Computed values

With r²SCAN+U, we obtain for the (110) surface of GaVO4 [Cmcm] (on: cation) (remark: with the H2O split) a H2O adsorption energy (ΔE_ads) at a cationic metal or metalloid center of -2.40 eV.
Calculations on ZrHf2O6 [Pbcn] with HSE06 hybrid DFT yield a magnetic moment per atom of 0.00 μB/atom.
With r²SCAN+rVV10, we obtain for IrNiGe2 [P2_1/c] a density ρ of 11.40 g/cm3, a decomposition energy ΔEd (compound minus competing phases) of -37 meV atom⁻¹, a cohesive energy of the solid of 5.52 eV per atom and a DOS(EF) of 0.18 per eV per atom.
With DFT-LDA, we obtain for Ti3Sc2Si4 [Pnma] a magnetic moment per atom of 0.00 μB/atom.
Calculations on a (001) slab of B4O3N2 [Cmcm] with r2SCAN meta-GGA yield an ionization potential of 6.63 eV.
With r2SCAN meta-GGA, we obtain for CoTaB3 [Cmcm] a calculated band gap of 0.00 eV.
Calculations on Cs2Li2Ge4Ta2O15 [R32] with HSE06 hybrid DFT yield a calculated minimum vertical gap between the valence and conduction bands of 5.04 eV.
Calculations on Sr2CuVO6 [Fm-3m] with r2SCAN meta-GGA yield an E_form of -2.40 eV per atom.
With r2SCAN meta-GGA, we obtain for ThTc2B2 [Fddd] an E_form of -0.41 eV per atom.
With the study of a defect (r²SCAN, along one configuration coordinate), we obtain for arsenic incorporated on the sulfur sublattice in GaZn2RbS4 [C2/c] a full width at half maximum of the defect emission at 300 K of 0.37 eV and a HR factor of the defect of 14.0.
Calculations on SnPbKRbBr2Cl4 [P2_1/m] with r²SCAN+rVV10 yield a magnetic moment per atom of 0.00 μB/atom.
Calculations on CuPt [P-6m2] with r2SCAN meta-GGA yield a magnetic moment per atom of 0.00 μB/atom.
Calculations on PbCu16Cd8Si7Te8S24 [Cm] with r²SCANh yield a calculated band gap of 1.08 eV.
With r²SCAN+rVV10, we obtain for Ir2SbAsS2 [P2_1] a density ρ of 10.26 g/cm3, a decomposition energy ΔEd (compound minus competing phases) of 34 meV atom⁻¹ and a cohesive energy of the solid of 5.13 eV per atom.
With r2SCAN meta-GGA, we obtain for Ga2W [Cmcm] a bulk modulus B of 179 GPa.
Calculations on ScGaTe2Se [Pnma] with r2SCAN meta-GGA yield an E_form of -1.08 eV per atom.
With the study of a defect (r²SCAN+rVV10, against HSE06's band edges), we obtain for a hydrogen interstitial in Al3AsP2 [Imm2] an E_f(defect) at EF = (EV + EC)/2 for the most favorable chemical potentials of 2.03 eV.
With r2SCAN meta-GGA, we obtain for Ga2ZrGe [I-4m2] a bulk modulus B of 107 GPa.
With r²SCAN+rVV10, we obtain for CoTe2 [P-3m1] a magnetic moment per atom of 0.00 μB/atom.
Calculations on Na2Sc3Mg3B10 [P3m1] with r²SCAN+rVV10 yield a mean specific surface energy of the Wulff polyhedron of 0.98 J/m^2, an area fraction of the dominant facet family in the Wulff shape of 63 %, a flatness of the Wulff polyhedron of 4.01, an elongation of the crystal's equilibrium form of 1, a sphericity Ψ of the equilibrium particle shape of 0.69 and a ΔEf (5 nm particle) of -0.356 eV per atom.
Calculations on VLi2NaO4 [I-42m] with r²SCAN+U yield an E_form of -2.42 eV per atom.
Calculations on a neutral oxygen vacancy in terbium pyrogermanate (Tb2Ge2O7) [C2/m] (oxygen-rich environment) with r2SCAN meta-GGA yield a ΔEf of 3.74 eV.
Calculations on Ba3Ni2Cr(P2O7)3 [P-1] with r²SCAN+U (remark: the magnetic order is undecided) yield a magnetic moment per atom of 0.12 μB/atom.
With HSE06 hybrid DFT, we obtain for Sr3B2N4 [Pm-3m] a calculated band gap of 3.07 eV.
Calculations on Ir4Ca3Ge13 [Pm-3n] with r2SCAN meta-GGA yield a mean atomic volume of 18.5 Å³/atom.
With r²SCAN+rVV10, we obtain for Cs2S8O25 [P1] a mean atomic volume of 17.0 Å³/atom.
Calculations on a (1-10) slab of Al3La5Ge3O18 [P-1] with r2SCAN meta-GGA yield a surface energy γ of 1.36 J/m^2.
With r2SCAN meta-GGA, we obtain for gadolinium oxycarbonate (Gd2O2(CO3)) [Cmcm] a magnetic moment per atom of 0.00 μB/atom.
Calculations on a (011) slab of barium pentatitanate (BaTi5O11) [P2_1/c] with r2SCAN meta-GGA yield a surface energy γ of 0.86 J/m^2.
With r2SCAN meta-GGA, we obtain for pyrite-type RhSe2 [Pa-3] an E_form of -0.46 eV per atom.
Calculations on a hydrogen interstitial in Al4Au8Ca [I4/mmm] with r2SCAN meta-GGA yield an Eb of one added H atom of -0.72 eV, a ΔV_rel(H_i) of 3.0 Å³ and a Δμ_tot of the cell upon incorporation of a single H atom of 0.00 μ_B.
With r²SCAN+U, we obtain for Ba4Mn3CrS8O32 [C2] an E_form of -2.16 eV per atom.